Simulation summary

Formula, Symmetry, Case, Theory, Unit-cell parameter a [angstrom], Cell length b [angstrom], Cell length c [angstrom], Mean distance between the dopant and its 3 nearest neighbours [angstrom], per-atom volume change ΔV/V0 [%]
WMoS2Se2, Pm, "N substituting for S (site 3 of 4), 25% N", PBE+D3(BJ), 5.517, 3.188, 12.55, 2.000, -1.262